Task: estimate the DFT (r2SCAN) result for pseudocubic Si3P4 (P-43m).
Answer: hydrostatic pressure coefficient of the energy gap -37.9 meV/GPa, computed bandgap volume deformation potential α_V 2.98 eV, computed dE_g^dir/d ln V 2.48 eV and K 78.5 GPa

Q: What does r2SCAN+rVV10 give for HgGaCl3 (P21)?
A: The hydrostatic pressure coefficient of the energy gap is -37.8 meV/GPa, the computed bandgap volume deformation potential α_V is 0.53 eV, the computed dE_g^dir/d ln V is 0.17 eV and the K is 14.1 GPa.

Q: What does r2SCAN+rVV10 give for C3H5CdNO2S (P212121)?
A: The hydrostatic pressure coefficient of the energy gap is 52.4 meV/GPa, the computed bandgap volume deformation potential α_V is -1.86 eV, the computed dE_g^dir/d ln V is -1.15 eV and the K is 35.5 GPa.

Task: estimate the DFT (r2SCAN) result for Li3NbO4 (lithium orthoniobate) (Pmn21).
Answer: hydrostatic pressure coefficient of the energy gap -47.2 meV/GPa, computed bandgap volume deformation potential α_V 2.83 eV, computed dE_g^dir/d ln V 0.84 eV and K 60.0 GPa

Task: estimate the r2SCAN+rVV10 result for C13H14N2O4 (P21).
Answer: hydrostatic pressure coefficient of the energy gap -83.6 meV/GPa, computed bandgap volume deformation potential α_V 1.24 eV, computed dE_g^dir/d ln V 1.43 eV and K 14.9 GPa

Q: What does DFT (r2SCAN) give for Nb4Pt5Sn5 (I-4)?
A: The hydrostatic pressure coefficient of the energy gap is 3.6 meV/GPa, the computed bandgap volume deformation potential α_V is -0.54 eV, the computed dE_g^dir/d ln V is -0.76 eV and the K is 150 GPa.

Q: What does r2SCAN+U give for ScCr2VO6 (R3)?
A: The hydrostatic pressure coefficient of the energy gap is -3.2 meV/GPa, the computed bandgap volume deformation potential α_V is 0.69 eV, the computed dE_g^dir/d ln V is 0.72 eV, the d ln M/d ln V is 0.27 and the K is 217 GPa.

Task: estimate the r2SCAN+rVV10 result for C8H16HgMnN12S8 (I-4).
Answer: hydrostatic pressure coefficient of the energy gap -21.2 meV/GPa, computed bandgap volume deformation potential α_V 0.27 eV, computed dE_g^dir/d ln V 0.23 eV, d ln M/d ln V 0.03 and K 12.5 GPa

Q: What does DFT (r2SCAN) give for In2F3 (C2/m)?
A: The hydrostatic pressure coefficient of the energy gap is -120 meV/GPa, the computed bandgap volume deformation potential α_V is 4.19 eV, the computed dE_g^dir/d ln V is 1.11 eV and the K is 34.8 GPa.

Task: estimate the r2SCAN+rVV10 result for Ag2InGaSe4 (I-4).
Answer: hydrostatic pressure coefficient of the energy gap 34.2 meV/GPa, computed bandgap volume deformation potential α_V -1.96 eV, computed dE_g^dir/d ln V -1.96 eV and K 57.3 GPa

Task: estimate the r2SCAN+U result for Fe2(CO3)3 (R3).
Answer: hydrostatic pressure coefficient of the energy gap 21.7 meV/GPa, computed bandgap volume deformation potential α_V -1.26 eV, computed dE_g^dir/d ln V -1.27 eV, d ln M/d ln V 0.04 and K 58.0 GPa

Task: estimate the r2SCAN+rVV10 result for BaAgP (P213).
Answer: hydrostatic pressure coefficient of the energy gap -18.0 meV/GPa, computed bandgap volume deformation potential α_V 0.83 eV, computed dE_g^dir/d ln V 0.89 eV and K 46.3 GPa